Computed values

Hf3SiO8 in P-43m, (110) surface, terminated by HfSiO4 over 2 O, from the bulk band edges by r2SCAN -> EA 2.2 eV